DFT results

Q: What does PBE0-D3(BJ) on r²SCAN+rVV10 geometries give for one CO molecule in hydrogenated a-SiCN containing 39 atom % H (Si36N22C28H54 supercell) (at one supercell's bottleneck, with a closest O–H contact of 2.32 Å and its centre 2.1 Å from the nearest atom of the empty host) (remark: not checked against measurements; the glass is a bond-switching model; for the intact gas, which may also react with the glass)?
A: The percolation barrier for permeation through the glass, measured from the free gas is 0.05 eV and the overall diffusion barrier along the optimal minimum-energy path (MEP) through the glass, referenced to the lowest-energy site is 0.35 eV.

Q: What does PBE0-D3(BJ) on r²SCAN+rVV10 geometries give for one CH4 molecule in standard-density a-SiO2 network prepared by the bond-switch technique (bottleneck geometry for a single cell: centre to nearest atom of the empty glass 2.29 Å, ring composition 7 Si and 7 O, shortest guest–glass separation H···O 2.18 Å) (remark: not checked against measurements; the glass is a bond-switching model)?
A: The percolation barrier for permeation through the glass, measured from the free gas is 1.29 eV and the overall diffusion barrier along the optimal minimum-energy path (MEP) through the glass, referenced to the lowest-energy site is 1.63 eV.

Q: What does PBE0-D3(BJ) on r²SCAN+rVV10 geometries give for one Ne atom in porous OSG low-k dielectric (SiCOH) with Si:CH3 = 3:2 (represented by Si27C18O45H54) (at one supercell's bottleneck, with a closest Ne–H contact of 2.71 Å and its centre 2.69 Å from the nearest atom of the empty host) (remark: not checked against measurements; the glass is a bond-switching model; a lower path may be missing; the top is approximate, as no saddle converged)?
A: The percolation barrier for permeation through the glass, measured from the free gas is -0.04 eV and the overall diffusion barrier along the optimal minimum-energy path (MEP) through the glass, referenced to the lowest-energy site is 0.03 eV.

Q: What does rev-vdW-DF2 on r²SCAN+rVV10 geometries give for one triplet O2 molecule in hydrogenated amorphous silicon nitride (SiN:H) with 20% H (modelled as Si44N62H26) (at one cell's bottleneck, in a ring of 7 Si and 7 N atoms, centred 1.27 Å from the nearest atom of the undisturbed glass, closest contact O to H 1.76 Å) (remark: not checked against measurements; the glass is a bond-switching model; the search can miss sites where the gas takes an electron or reacts; for the intact gas, which may also react with the glass; the gas is partly an ion, which semilocal DFT favours; some of the gas's spin passes to the glass)?
A: The percolation barrier for permeation through the glass, measured from the free gas is 3.80 eV and the overall diffusion barrier along the optimal minimum-energy path (MEP) through the glass, referenced to the lowest-energy site is 3.62 eV.

Q: What does r²SCAN+rVV10 give for one H2 molecule in amorphous SiO2 with one OH group per six Si atoms (Si36O75H6 model) (bottleneck geometry for a single cell: centre to nearest atom of the empty glass 2.43 Å, ring composition 12 Si and 12 O, shortest guest–glass separation H···O 2.40 Å) (remark: not checked against measurements; the glass is a bond-switching model)?
A: The percolation barrier for permeation through the glass, measured from the free gas is 0.06 eV, the overall diffusion barrier along the optimal minimum-energy path (MEP) through the glass, referenced to the lowest-energy site is 0.19 eV and the ΔZPE (permeation barrier) is 0.09 eV.

Task: estimate the r²SCAN+rVV10 result for one H2 molecule in glassy GeS2 (remark: not checked against measurements; a learned potential made the glass; in some cells the top is approximate, as no saddle converged, or one of the path's saddles is unconfirmed, so the barrier may be too low).
Answer: median permeation activation energy E_P (5 cells, maximum along the most favorable pathway through the glass, measured from the free gas) 0.20 eV, ZPE-corrected E_a for permeation (energy maximum on the lowest-barrier route through the amorphous solid, relative to the free gaseous permeant, median of 5 cells) 0.28 eV, migration barrier from the lowest-energy site to the highest saddle point on the most favorable path through the glass, median across 5 simulation cells 0.30 eV and ZPE-corrected diffusion barrier (highest point on the lowest-barrier path through the glass, relative to the most stable site, median of 5 cells) 0.32 eV

Task: estimate the rev-vdW-DF2 on r²SCAN+rVV10 geometries result for one Ar atom in glassy TiO2 (bottleneck geometry for a single cell: centre to nearest atom of the empty glass 1.46 Å, ring composition 5 Ti and 5 O, shortest guest–glass separation Ar···O 2.40 Å) (remark: not checked against measurements; a learned potential made the glass; bonds of the glass change; a lower path may be missing).
Answer: percolation barrier for permeation through the glass, measured from the free gas 4.30 eV and overall diffusion barrier along the optimal minimum-energy path (MEP) through the glass, referenced to the lowest-energy site 3.09 eV

Task: estimate the r²SCAN+rVV10 result for one Kr atom in sp²-bonded a-BN (bottleneck in one glass cell, ring composition 8 B + 8 N, center-to-nearest-atom distance 2.02 Å in the unperturbed host, shortest contact r(Kr···B) = 2.48 Å) (remark: not checked against measurements; the glass is a bond-switching model).
Answer: percolation barrier for permeation through the glass, measured from the free gas 2.72 eV, overall diffusion barrier along the optimal minimum-energy path (MEP) through the glass, referenced to the lowest-energy site 2.44 eV and ΔZPE (permeation barrier) 0.02 eV

Q: What does rev-vdW-DF2 on r²SCAN+rVV10 geometries give for one He atom in glassy Zr2Al2O7 (bottleneck in one glass model, ring made of 2 Al, 2 Zr and 4 O atoms, centred 1.34 Å from the nearest unperturbed host atom, closest guest–host contact He–Al at 1.83 Å) (remark: not checked against measurements; a learned potential made the glass; bonds of the glass change)?
A: The percolation barrier for permeation through the glass, measured from the free gas is 1.99 eV and the overall diffusion barrier along the optimal minimum-energy path (MEP) through the glass, referenced to the lowest-energy site is 1.74 eV.

Q: What does r²SCAN on r²SCAN+rVV10 geometries give for one CO molecule in amorphous organosilica (SiCOH) with a quarter of its siloxane linkages replaced by Si-CH2-Si (represented by Si32C16O48H32) (at the bottleneck of a single glass model, ring made of 8 Si, 2 C and 6 O, centered 1.32 Å from the nearest atom of the undeformed glass, closest gas–glass pair O–H at 2.35 Å) (remark: not checked against measurements; the glass is a bond-switching model; the top is approximate, as no saddle converged)?
A: The percolation barrier for permeation through the glass, measured from the free gas is 0.73 eV and the overall diffusion barrier along the optimal minimum-energy path (MEP) through the glass, referenced to the lowest-energy site is 0.81 eV.

Task: estimate the PBE0-D3(BJ) on r²SCAN+rVV10 geometries result for one H2O molecule in borophosphosilicate glass with three B and two P to 14 Si (modelled as Si28B6P4O75) (at one cell's bottleneck, in a ring of 6 Si, 1 B, 1 P and 8 O atoms, centred 2.13 Å from the nearest atom of the undisturbed glass, closest contact H to O 1.77 Å) (remark: not checked against measurements; the glass is a bond-switching model; a lower path may be missing).
Answer: percolation barrier for permeation through the glass, measured from the free gas 0.09 eV and overall diffusion barrier along the optimal minimum-energy path (MEP) through the glass, referenced to the lowest-energy site 1.00 eV

Q: What does r²SCAN on r²SCAN+rVV10 geometries give for one Xe atom in OSG (SiCOH) with one methyl group per Si atom (modeled as Si22C22O33H66) (at one supercell's bottleneck, with a closest Xe–H contact of 2.87 Å and its centre 1.53 Å from the nearest atom of the empty host) (remark: not checked against measurements; the glass is a bond-switching model; what the saddle joins is unconfirmed; one of the path's saddles is unconfirmed, so the barrier may be too low; a lower path may be missing; the top is approximate, as no saddle converged)?
A: The percolation barrier for permeation through the glass, measured from the free gas is 0.73 eV and the overall diffusion barrier along the optimal minimum-energy path (MEP) through the glass, referenced to the lowest-energy site is 0.57 eV.

Q: What does r²SCAN on r²SCAN+rVV10 geometries give for one N2 molecule in amorphous Al2O3 (at one cell's bottleneck, in a ring of 5 Al and 5 O atoms, centred 1.66 Å from the nearest atom of the undisturbed glass, closest contact N to Al 2.02 Å) (remark: not checked against measurements; a learned potential made the glass; bonds of the glass change; for the intact gas, which may also react with the glass; the gas is partly an ion, which semilocal DFT favours; a lower path may be missing)?
A: The percolation barrier for permeation through the glass, measured from the free gas is 5.38 eV and the overall diffusion barrier along the optimal minimum-energy path (MEP) through the glass, referenced to the lowest-energy site is 4.31 eV.

Task: estimate the PBE0-D3(BJ) on r²SCAN+rVV10 geometries result for one CH4 molecule in H-free a-SiO_xC_y with 9 at.% C (cell composition Si42C10O64) (bottleneck geometry for a single cell: centre to nearest atom of the empty glass 2.44 Å, ring composition 9 Si and 9 O, shortest guest–glass separation H···O 2.21 Å) (remark: not checked against measurements; the glass is a bond-switching model).
Answer: percolation barrier for permeation through the glass, measured from the free gas 0.57 eV and overall diffusion barrier along the optimal minimum-energy path (MEP) through the glass, referenced to the lowest-energy site 0.93 eV

Q: What does rev-vdW-DF2 on r²SCAN+rVV10 geometries give for one Xe atom in glassy Si4O5N2 (single-cell bottleneck in a ring containing 6 silicon, 1 nitrogen and 5 oxygen atoms, center-to-nearest-atom distance 1.95 Å in the pristine glass, closest approach 2.69 Å between Xe and O) (remark: not checked against measurements; a learned potential made the glass)?
A: The percolation barrier for permeation through the glass, measured from the free gas is 4.33 eV and the overall diffusion barrier along the optimal minimum-energy path (MEP) through the glass, referenced to the lowest-energy site is 4.44 eV.

Q: What does PBE0-D3(BJ) on r²SCAN+rVV10 geometries give for one N2 molecule in amorphous SiBCN with 8% H (modelled as Si28B24N54C8H10) (at one cell's bottleneck, in a ring of 5 Si, 2 B and 7 N atoms, centred 1.59 Å from the nearest atom of the undisturbed glass, closest contact N to H 1.93 Å) (remark: not checked against measurements; the glass is a bond-switching model; for the intact gas, which may also react with the glass)?
A: The percolation barrier for permeation through the glass, measured from the free gas is 1.23 eV and the overall diffusion barrier along the optimal minimum-energy path (MEP) through the glass, referenced to the lowest-energy site is 1.60 eV.